First-principles data

Q: What does LAK on r²SCAN geometries give for an O atom (neighbours Zn at 1.83 Å (which has 3 O), Zn at 2.07 Å (4 O), Zn at 2.08 Å (4 O), Zn at 2.09 Å (4 O); 2.38 Å from the defect) at an O vacancy (charge +2; the missing O was bonded to 1 In and 3 Zn; nearest metals Zn at 2.1 Å, Zn at 2.3 Å, In at 2.6 Å, Zn at 2.9 Å and Zn at 2.9 Å) in indium zinc oxide (amorphous, 1 In per 2 Zn) (remark: such values missed their lab check; a learned potential made the glass)?
A: The ¹⁷O C_Q is 3.96 MHz and the EFG tensor asymmetry is 0.37.

Q: What does r2SCAN give for an O atom (bonded to 1 Ga and 2 Zn; to 1 In, 1 Ga and 2 Zn without the defect; 1.82 Å from the defect) at interstitial H (charge -1; as a hydroxyl; nearest metals Zn at 2.6 Å, Zn at 2.6 Å, Zn at 2.6 Å, Ga at 2.7 Å and Zn at 2.7 Å) in In-Ga-Zn oxide (amorphous, 1:3:6 metal atomic ratio) (remark: such values missed their lab check; a learned potential made the glass; metals trap two of the electrons, and in HSE06 such forms are almost never as stable as charge +1; includes a lasting rearrangement of the glass)?
A: The ¹⁷O C_Q is 4.55 MHz and the EFG tensor asymmetry is 0.26.

Q: What does LAK on r²SCAN geometries give for an O atom (bonded to 4 In; 2.91 Å from the defect) at an O vacancy holding one H (charge -1; as H on metal; the missing O was bonded to 4 In; nearest metals In at 2.1 Å, In at 2.2 Å, In at 2.3 Å, In at 2.4 Å and Ga at 2.7 Å) in indium gallium oxide (amorphous, 2 In per 1 Ga) (remark: such values missed their lab check; a learned potential made the glass; it may ionize in a larger cell; metals trap two of the electrons, and in HSE06 such forms are almost never as stable as charge +1)?
A: The ¹⁷O C_Q is 3.34 MHz.

Task: estimate the r²SCAN with semicore states result for an O atom (bonded to 1 In, 1 Ga and 1 Zn at 1.84 to 2.11 Å) in In-Ga-Zn oxide (amorphous, 2:1:3 metal atomic ratio) (sample 6, generated by quenching, no defect introduced) (remark: such values missed their lab check; a learned potential made the glass).
Answer: ¹⁷O C_Q -5.36 MHz

Q: What does HSE06 on r²SCAN geometries give for an O atom (bonded to 3 In and 1 Zn; 1.63 Å from the defect) at an O vacancy holding two H (charge 0; as two H on metals; the missing O was bonded to 3 In; nearest metals In at 1.8 Å, In at 2.3 Å, In at 2.4 Å, In at 3.1 Å and In at 3.3 Å) in amorphous In-Zn oxide (In:Zn = 5:1) (remark: such values missed their lab check; a learned potential made the glass)?
A: The ¹⁷O C_Q is -2.48 MHz.

Task: estimate the LAK on r²SCAN geometries result for an O atom (bonded to 4 In; 2.85 Å from the defect) at an O vacancy holding one H (charge +1; as H on metal; the missing O was bonded to 2 In and 1 Ga; nearest metals In at 1.8 Å, In at 2.2 Å, Ga at 2.8 Å, In at 3.2 Å and In at 3.6 Å) in In-Ga-Zn oxide (amorphous, 10:1:1 metal atomic ratio) (remark: such values missed their lab check; a learned potential made the glass).
Answer: ¹⁷O C_Q -2.18 MHz

Task: estimate the HSE06 on r²SCAN geometries result for an O atom (bonded to 1 Ga and 2 Zn; 2.71 Å from the defect) at an O vacancy holding one H (charge -1; as H on metal; the missing O was bonded to 4 Zn; nearest metals Zn at 1.8 Å, Zn at 1.8 Å, Zn at 2.0 Å, Zn at 2.2 Å and Ga at 3.1 Å) in gallium zinc oxide (amorphous, 1 Ga per 2 Zn) (remark: such values missed their lab check; a learned potential made the glass; it may ionize in a larger cell; metals trap two of the electrons, and in HSE06 such forms are almost never as stable as charge +1; the sign means little, as η is near 1).
Answer: ¹⁷O C_Q 4.92 MHz

Task: estimate the r2SCAN result for an O atom (neighbours Ga at 1.89 Å (which has 4 O), Zn at 2.01 Å (4 O), Zn at 2.02 Å (4 O), Zn at 2.20 Å (4 O); 2.74 Å from the defect) at an O vacancy holding two H (charge 0; as two H on metals; the missing O was bonded to 1 In, 1 Ga and 2 Zn; nearest metals In at 2.1 Å, Zn at 2.1 Å, Zn at 2.1 Å, Ga at 2.5 Å and Zn at 3.4 Å) in In-Ga-Zn oxide (amorphous, 1:1:2 metal atomic ratio) (remark: such values missed their lab check; a learned potential made the glass).
Answer: ¹⁷O C_Q 1.85 MHz and EFG tensor asymmetry 0.55

Task: estimate the LAK on r²SCAN geometries result for an O atom (bonded to 1 Ga and 3 Zn; 3.68 Å from the defect) at interstitial H (charge +1; as a hydroxyl; nearest metals Ga at 2.3 Å, In at 2.6 Å, Ga at 2.8 Å, Ga at 2.8 Å and Ga at 2.9 Å) in In-Ga-Zn oxide (amorphous, 1:2:1 metal atomic ratio) (remark: such values missed their lab check; a learned potential made the glass).
Answer: ¹⁷O C_Q 1.37 MHz

Q: What does HSE06 on r²SCAN geometries give for an O atom (bonded to 2 In and 1 Ga; 3.12 Å from the defect) at an O vacancy (charge 0; the missing O was bonded to 1 In and 2 Ga; nearest metals Ga at 1.5 Å, Ga at 1.7 Å, In at 2.3 Å, In at 3.5 Å and In at 3.6 Å) in indium gallium oxide (amorphous, 1 In per 1 Ga) (remark: such values missed their lab check; a learned potential made the glass)?
A: The ¹⁷O C_Q is 3.12 MHz.

Task: estimate the HSE06 on r²SCAN geometries result for an O atom (bonded to 2 In and 1 Zn; 2.79 Å from the defect) at an O vacancy holding one H (charge -1; as H on metal; the missing O was bonded to 3 In; nearest metals In at 1.7 Å, In at 1.8 Å, In at 2.2 Å, Zn at 3.1 Å and In at 3.2 Å) in amorphous InGaZnO4 (remark: such values missed their lab check; a learned potential made the glass; it may ionize in a larger cell; metals trap two of the electrons, and in HSE06 such forms are almost never as stable as charge +1).
Answer: ¹⁷O C_Q 4.28 MHz

Task: estimate the LAK on r²SCAN geometries result for an O atom (bonded to 4 In at 2.06 to 2.35 Å) (the higher in coupling of 2 such) in amorphous In-Ga-Zn oxide (In:Ga:Zn = 4:1:1) (defect-free, quenched sample 5) (remark: such values missed their lab check; a learned potential made the glass).
Answer: ¹⁷O C_Q -1.44 MHz

Task: estimate the HSE06 on r²SCAN geometries result for an O atom (bonded to 1 In and 2 Ga; 2.65 Å from the defect) at an O vacancy holding one H (charge -1; as H on metal; the missing O was bonded to 2 In and 2 Ga; nearest metals Ga at 1.6 Å, Ga at 1.7 Å, In at 2.5 Å, In at 2.9 Å and In at 3.5 Å) in In-Ga-Zn oxide (amorphous, 3:2:1 metal atomic ratio) (remark: such values missed their lab check; a learned potential made the glass; metals trap two of the electrons, and in HSE06 such forms are almost never as stable as charge +1; includes a lasting rearrangement of the glass).
Answer: ¹⁷O C_Q 5.80 MHz

Q: What does HSE06 on r²SCAN geometries give for an O atom (bonded to 1 In and 3 Zn; 3.53 Å from the defect) at an O vacancy (charge +2; the missing O was bonded to 2 In and 2 Zn; nearest metals In at 2.2 Å, Zn at 2.3 Å, Zn at 2.5 Å, In at 2.7 Å and Zn at 2.9 Å) in indium zinc oxide (amorphous, 1 In per 1 Zn) (remark: such values missed their lab check; a learned potential made the glass; includes a lasting rearrangement of the glass)?
A: The ¹⁷O C_Q is -2.76 MHz.

Task: estimate the LAK on r²SCAN geometries result for an O atom (bonded to 1 In, 1 Ga and 2 Zn at 1.86 to 2.43 Å) in amorphous In-Ga-Zn oxide (In:Ga:Zn = 2:1:2) (defect-free, quenched sample 7) (remark: such values missed their lab check; a learned potential made the glass; the sign means little, as η is near 1).
Answer: ¹⁷O C_Q 3.02 MHz

Q: What does r2SCAN give for an O atom (bonded to 1 In, 2 Ga and 1 Zn; 2.72 Å from the defect) at an O vacancy (charge 0; the missing O was bonded to 3 In; nearest metals In at 1.8 Å, In at 2.0 Å, In at 2.5 Å, Zn at 3.4 Å and Ga at 3.5 Å) in In-Ga-Zn oxide (amorphous, 2:3:1 metal atomic ratio) (remark: such values missed their lab check; a learned potential made the glass)?
A: The ¹⁷O C_Q is 2.01 MHz and the EFG tensor asymmetry is 0.67.

Task: estimate the LAK on r²SCAN geometries result for an O atom (bonded to 2 In, 1 Ga and 1 Zn at 1.86 to 2.17 Å) in amorphous In-Ga-Zn oxide (In:Ga:Zn = 3:1:1) (defect-free, quenched sample 8) (remark: such values missed their lab check; a learned potential made the glass).
Answer: ¹⁷O C_Q 3.93 MHz

Task: estimate the r2SCAN result for an O atom (bonded to 1 Ga and 3 Zn; 3.68 Å from the defect) at an O vacancy (charge 0; the missing O was bonded to 3 Zn; nearest metals Zn at 1.6 Å, Zn at 1.7 Å, Zn at 2.1 Å, Zn at 3.0 Å and Zn at 3.0 Å) in In-Ga-Zn oxide (amorphous, 1:1:4 metal atomic ratio) (remark: such values missed their lab check; a learned potential made the glass).
Answer: ¹⁷O C_Q -2.84 MHz and EFG tensor asymmetry 0.62

Task: estimate the HSE06 on r²SCAN geometries result for an O atom (bonded to 3 Ga; to 3 Ga and 1 Zn without the defect; 2.86 Å from the defect) at interstitial H (charge -1; as a hydroxyl; nearest metals Ga at 2.4 Å, Zn at 2.5 Å, Ga at 2.8 Å, In at 2.8 Å and Zn at 3.0 Å) in In-Ga-Zn oxide (amorphous, 1:4:1 metal atomic ratio) (remark: such values missed their lab check; a learned potential made the glass; metals trap two of the electrons, and in HSE06 such forms are almost never as stable as charge +1).
Answer: ¹⁷O C_Q 5.43 MHz

Q: What does LAK on r²SCAN geometries give for an O atom (bonded to 1 Ga and 3 Zn; 2.87 Å from the defect) at an O vacancy holding one H (charge -1; as H on metal; the missing O was bonded to 2 Ga and 1 Zn; nearest metals Ga at 1.4 Å, Ga at 2.0 Å, Zn at 2.0 Å, Ga at 3.3 Å and Ga at 3.5 Å) in gallium zinc oxide (amorphous, 1 Ga per 1 Zn) (remark: such values missed their lab check; a learned potential made the glass; metals trap two of the electrons; includes a lasting rearrangement of the glass)?
A: The ¹⁷O C_Q is -3.49 MHz.

Q: What does r2SCAN give for an O atom (bonded to 3 Ga; 2.96 Å from the defect) at an O vacancy holding one H (charge -1; as H on metal; the missing O was bonded to 1 In and 2 Ga; nearest metals Ga at 1.6 Å, In at 1.7 Å, Ga at 2.2 Å, Ga at 3.3 Å and In at 3.4 Å) in indium gallium oxide (amorphous, 1 In per 5 Ga) (remark: such values missed their lab check; a learned potential made the glass; metals trap two of the electrons, and in HSE06 such forms are almost never as stable as charge +1; includes a lasting rearrangement of the glass)?
A: The ¹⁷O C_Q is 5.44 MHz and the EFG tensor asymmetry is 0.75.

Task: estimate the r2SCAN result for an O atom (bonded to 1 In, 1 Ga and 1 Zn; 2.74 Å from the defect) (the higher in coupling of 2 such) at an O vacancy (charge +2; the missing O was bonded to 2 Ga and 1 Zn; nearest metals Ga at 2.0 Å, Zn at 2.2 Å, Ga at 2.2 Å, Ga at 2.9 Å and Ga at 2.9 Å) in In-Ga-Zn oxide (amorphous, 1:3:2 metal atomic ratio) (remark: such values missed their lab check; a learned potential made the glass).
Answer: ¹⁷O C_Q 6.37 MHz and EFG tensor asymmetry 0.45

Q: What does LAK on r²SCAN geometries give for an O atom (bonded to 4 Zn; 3.81 Å from the defect) at an O vacancy (charge 0; the missing O was bonded to 1 In and 3 Zn; nearest metals In at 1.7 Å, Zn at 1.8 Å, Zn at 2.1 Å, Zn at 2.5 Å and In at 3.3 Å) in indium zinc oxide (amorphous, 1 In per 3 Zn) (remark: such values missed their lab check; a learned potential made the glass; it may ionize in a larger cell)?
A: The ¹⁷O C_Q is 1.25 MHz.

Task: estimate the HSE06 on r²SCAN geometries result for an O atom (neighbours Ga at 1.84 Å (which has 4 O), Zn at 1.91 Å (3 O), Zn at 1.99 Å (4 O); 3.03 Å from the defect) at an O vacancy (charge +2; the missing O was bonded to 1 Ga and 3 Zn; nearest metals Zn at 2.3 Å, Zn at 2.4 Å, Zn at 2.5 Å, Ga at 3.1 Å and Zn at 3.4 Å) in gallium zinc oxide (amorphous, 1 Ga per 5 Zn) (remark: such values missed their lab check; a learned potential made the glass; includes a lasting rearrangement of the glass).
Answer: ¹⁷O C_Q -3.24 MHz and EFG tensor asymmetry 0.86

Task: estimate the r2SCAN result for an O atom (bonded to 2 Ga and 1 Zn; 2.61 Å from the defect) at interstitial H (charge -1; as H on metal; nearest metals Ga at 1.6 Å, Zn at 1.9 Å, Ga at 3.0 Å, Ga at 3.2 Å and Ga at 3.2 Å) in gallium zinc oxide (amorphous, 5 Ga per 1 Zn) (remark: such values missed their lab check; a learned potential made the glass; usually not the lowest form at this charge).
Answer: ¹⁷O C_Q 4.75 MHz and EFG tensor asymmetry 0.23

Q: What does r2SCAN give for an O atom (bonded to 3 Ga; 3.32 Å from the defect) at an O vacancy (charge 0; the missing O was bonded to 1 In and 3 Ga; nearest metals Ga at 1.6 Å, Ga at 1.7 Å, Ga at 2.3 Å, In at 2.7 Å and Ga at 3.2 Å) in amorphous In-Ga oxide (In:Ga = 1:2) (remark: such values missed their lab check; a learned potential made the glass)?
A: The ¹⁷O C_Q is 6.33 MHz and the EFG tensor asymmetry is 0.30.

Task: estimate the LAK on r²SCAN geometries result for an O atom (bonded to 3 Ga; 2.60 Å from the defect) at interstitial H (charge -1; as H on metal; nearest metals Ga at 1.6 Å, Ga at 2.3 Å, Ga at 3.0 Å, Ga at 3.1 Å and Ga at 3.2 Å) in amorphous Ga₂O₃ (remark: such values missed their lab check; a learned potential made the glass; usually not the lowest form at this charge).
Answer: ¹⁷O C_Q 4.99 MHz

Q: What does LAK on r²SCAN geometries give for an O atom (bonded to 2 In and 2 Zn; 3.32 Å from the defect) at an O vacancy (charge 0; the missing O was bonded to 3 In; nearest metals In at 1.9 Å, In at 1.9 Å, In at 2.3 Å, Zn at 3.5 Å and Zn at 3.5 Å) in In-Ga-Zn oxide (amorphous, 3:1:2 metal atomic ratio) (remark: such values missed their lab check; a learned potential made the glass)?
A: The ¹⁷O C_Q is 2.67 MHz.

Q: What does LAK on r²SCAN geometries give for an O atom (bonded to 1 In, 1 Ga and 1 Zn; 2.89 Å from the defect) (the higher in coupling of 2 such) at an O vacancy (charge 0; the missing O was bonded to 4 Zn; nearest metals Zn at 1.6 Å, Zn at 1.6 Å, Zn at 1.7 Å, Zn at 2.1 Å and Ga at 3.5 Å) in In-Ga-Zn oxide (amorphous, 5:1:6 metal atomic ratio) (remark: such values missed their lab check; a learned potential made the glass)?
A: The ¹⁷O C_Q is 4.67 MHz.

Q: What does r²SCAN with semicore states give for an O atom (bonded to 4 Zn at 1.92 to 1.97 Å) in indium zinc oxide (amorphous, 1 In per 5 Zn) (sample 4, generated by quenching, no defect introduced) (remark: such values missed their lab check; a learned potential made the glass)?
A: The ¹⁷O C_Q is 1.57 MHz.

Task: estimate the r2SCAN result for an O atom (bonded to 3 In; 3.41 Å from the defect) at an O vacancy (charge +2; the missing O was bonded to 4 In; nearest metals In at 2.2 Å, In at 2.6 Å, In at 2.7 Å, In at 2.8 Å and In at 3.6 Å) in amorphous In₂O₃ (remark: such values missed their lab check; a learned potential made the glass; includes a lasting rearrangement of the glass).
Answer: ¹⁷O C_Q 5.75 MHz and EFG tensor asymmetry 0.15